Within PBEsol, monoclinic CoCu2SiSe2Te2 (C2, No. 5) (remark: not the ground state) is found to have a formation energy of -0.07 eV per atom. Mn2B (I4/mcm) was studied in BLYP, where its formation energy equals -0.31 eV per atom. When it is measured, the formation enthalpy is -91.6 kJ/mol (tetragonal, 298 K). Within r2SCAN+rVV10, cubic NbK3S4 (I-43m, No. 217) is found to have a formation energy of -1.48 eV per atom. Within LDA, BaMg2P2 (P-3m1) is found to have a formation energy of -0.98 eV per atom. Within PBEsol, tetragonal RhFe2V (I4/mmm, No. 139) (remark: doubtful) is found to have a formation energy of -0.12 eV per atom. trigonal Ga2Pd2Sc (P-3m1, No. 164) was studied in HSE06, where its formation energy equals -0.87 eV per atom. orthorhombic InZnAg2La (Cmcm, No. 63) was studied in r²SCAN, where its formation energy equals -0.32 eV per atom. Within HSE06, ZnAl4Sb4S (R3m) is found to have a formation energy of -0.39 eV per atom.